Simulation summary

Q: What does binary-encounter-Bethe (BEB) theory on G0W0 levels//ωB97X-D3(BJ) give for gaseous LaCl3(OH2) (name: aquatrichlorolanthanum) (remark: not checked against measurements)?
A: The 12 eV total electron ionisation (EI) cross-section is 0.567 Å², the 15 eV total electron ionisation (EI) cross-section is 3.65 Å², the 20 eV total electron ionisation (EI) cross-section is 7.97 Å², the 30 eV total electron ionisation (EI) cross-section is 13.5 Å², the 50 eV total electron ionisation (EI) cross-section is 17.8 Å² and the 70 eV total electron ionisation (EI) cross-section is 18.5 Å².

Q: What does binary-encounter-Bethe (BEB) theory on G0W0 levels//ωB97X-D3(BJ) give for gaseous SbCl2(NCO) (name: dichloro(isocyanato)antimony) (remark: not checked against measurements)?
A: The 12 eV total electron ionisation (EI) cross-section is 0.210 Å², the 15 eV total electron ionisation (EI) cross-section is 1.99 Å², the 20 eV total electron ionisation (EI) cross-section is 5.46 Å², the 30 eV total electron ionisation (EI) cross-section is 10.4 Å², the 50 eV total electron ionisation (EI) cross-section is 14.4 Å² and the 70 eV total electron ionisation (EI) cross-section is 15.2 Å².